- trigonal Sr10O25P6 (No. 143): r²SCAN+U, scaled to measurement energy of Mn²⁺'s emission from r2SCAN+U 2.23 eV
- trigonal ZnMg2O3 (No. 164), ion: Mn2+, site: Mg: r²SCAN+U, scaled to measurement energy of Mn²⁺'s emission from r2SCAN+U 1.71 eV
- orthorhombic Cd2RbCl5 (No. 63): r²SCAN+U, scaled to measurement energy of Mn²⁺'s emission from r2SCAN+U 1.83 eV
- monoclinic MgCaB2O5 (No. 14): r²SCAN+U, scaled to measurement energy of Mn²⁺'s emission from r2SCAN+U 1.87 eV